r2SCAN+rVV10 predicts that Ba3Bi2O (Cmcm) has a shear modulus of 19 GPa and a Young's modulus of 47 GPa. LDA gives cubic As1 Mg1 Pd1 (F-43m) a density of 6.44 g/cm³, an energy above competing phases of 39 meV/atom and a states at Fermi level of 0.44 per eV per atom. r2SCAN gives orthorhombic Mg1 Sb2 Se4 (Pnma) a formation energy of -0.61 eV per atom. PBEsol predicts that rhombohedral Al6 Cu3 Sc2 Zn8 (R-3m) has a shear modulus of 65 GPa and a Young's modulus of 161 GPa. AMSET (on r2SCAN's bands) gives orthorhombic Ca2 Ga2 O5 (Pbca) a mobility of electrons in the photodiode of 54.3 cm²/(V s) and a mobility of holes in the photodiode of 1.2 cm²/(V s). Meep, on r2SCAN+rVV10 gives trigonal Hg2 Se6 Ta3 (P3m1) (gap: HSE06, wavelength: 193, period: 100, width: 30, height: 150) a wire-grid extinction ratio at 193 nm of 23.5 dB and a wire-grid transmittance at 193 nm of 29 %. r2SCAN gives BeSnP2 (Pna21) a bulk modulus of 79 GPa. r2SCAN+rVV10 gives tetragonal Al2 As4 Hg1 Si1 (I-42m) a theoretical band gap of 1.54 eV. r2SCAN+rVV10 predicts that monoclinic B9 C30 Cu8 I16 Li8 N9 (P2) has a formation energy of -0.57 eV per atom. r2SCAN gives cubic Be4 Pt1 Zn1 (F-43m) a shear modulus of 136 GPa and a Young's modulus of 322 GPa. r2SCAN predicts that orthorhombic Ga2 Ge1 N4 Zn1 (Pmc2$_1$) has a lattice thermal conductivity in its best direction at 300 K by the Boltzmann equation in r2SCAN of 73.18 W/(m K). r2SCANh gives Rb2BaSnTe4 (P21/c) a theoretical least direct gap of 2.18 eV, a density of 4.49 g/cm³ and an energy above competing phases of -4 meV/atom. r2SCAN predicts that SrTa3O8 (Cmmm) has a net magnetic moment of 0.00 μB per atom. r2SCAN+rVV10 predicts that SnSbSe3 (P21/m) has a formation energy of -0.31 eV per atom. r2SCAN+rVV10 gives orthorhombic In2 Lu1 S4 (Imma) a formation energy of -1.22 eV per atom. r2SCAN+rVV10 predicts that BiSb2As (P4mm) has a formation energy of 0.02 eV per atom. r2SCAN gives orthorhombic Cd1 In2 O6 Si1 (Cmc2$_1$) a formation energy of -2.04 eV per atom. HSE06 gives Ge2Si (Cmc21) a theoretical band gap of 0.78 eV. r2SCAN+U gives Co4Mn5O10 (Cc) a bulk modulus of 143 GPa. r2SCAN predicts that TiGe2O6 (C2/c) has a formation energy of -2.27 eV per atom. HSE06 predicts that triclinic Bi8 O28 Ti5 Zr3 (P1) has a formation energy of -2.33 eV per atom. Boltzmann equation in r2SCAN gives ScRh3O6 (R3) (temperature: 300, grain: 20) a mean lattice thermal conductivity at 300 K by the Boltzmann equation in r2SCAN of 28.58 W/(m K), a lattice thermal conductivity in its worst direction at 300 K by the Boltzmann equation in r2SCAN of 27.87 W/(m K), a ratio of the best direction's lattice thermal conductivity to the worst's at 300 K by the Boltzmann equation in r2SCAN of 1.08, a mean width of the phonons, as a share of their frequency, at 300 K by the Boltzmann equation in r2SCAN of 0.70 %, a share of the lattice thermal conductivity that is tunnelling between modes at 300 K by the Boltzmann equation in r2SCAN of 0.55 % and a mean lattice thermal conductivity in r2SCAN at 300 K in grains of 20 nm of 6.3 W/(m K). PBEsol predicts that the (210) face of cubic TaO (tantalum(II) oxide) (Pm-3m) has a surface energy of 2.35 J/m². linear response in r2SCAN gives rhombohedral Nd3 Th1 (R-3m) an electron-phonon coupling λ of 1.11.